{"compound": "HfIr", "space_group": "P4/mmm", "system": "on the lattice of NbIr", "method": "HSE12s", "calculated Eg [eV]": 0.00}
{"compound": "cubic SrGeBr6", "space_group": "Fm-3m, #225", "method": "HISS", "remark": "without LO-TO splitting", "highest phonon wavenumber at q = 0 (without LO–TO splitting) [1/cm]": 214}
{"compound": "monoclinic AuPS2", "space_group": "Pm, #6", "system": "(100)-plane biaxial strain: +2%", "method": "PET-MAD-S 1.6+D3(BJ) (machine-learned potential)", "remark": "without LO-TO splitting", "highest phonon wavenumber at q = 0 (without LO–TO splitting) [1/cm]": 552}
{"compound": "L21 ZrNi2Sn", "method": "r2SCAN", "electrical resistivity at 300 K [μΩ cm]": 56.5}
{"compound": "tetragonal Rb2HfBr6", "space_group": "I4/m, #87", "method": "DD-r²SCANH+SOC", "calculated Eg [eV]": 5.66}
{"compound": "hexagonal Zr2Ga", "space_group": "P6_3/mmc, #194", "method": "PBEsol", "softest optical mode frequency at q = 0 (negative if unstable) [1/cm]": 98.57, "phonon-limited basal-plane resistivity at 300 K [μΩ cm]": 74.81, "300 K lattice-scattering resistivity along c [μΩ cm]": 34.41, "λep": 0.768, "electronic mean free path at T = 300 K [nm]": 2.242}
{"compound": "monoclinic Cu2Ga2Te3Se", "space_group": "C2, #5", "method": "r2SCAN", "avg. distance from Se to its 4 NNs [Å]": 2.449, "avg. distance from Te to its 4 NNs [Å]": 2.603}
{"compound": "Mg2ZrCu", "space_group": "I4/mmm", "method": "r²SCAN-L", "heat of formation [eV per atom]": -0.09}